Simulation summary

crystal; symmetry; case; functional; result
Sr₂ScNbO₆ (strontium scandium niobium oxide); Amm2, orthorhombic; +3% equibiaxial strain in (010); DFT (PBEsol); "energy relative to the unstrained cell 17.95 meV/atom; mean in-plane stress, positive in tension 6.967 GPa"
M'-yttrium tantalate; P2/c, monoclinic; +1% [010] uniaxial strain, lateral dimensions fixed; PET-OMAD-S (machine-learned potential); "energy relative to the unstrained cell 0.680 meV/atom; uniaxial stress, positive in tension 1.736 GPa"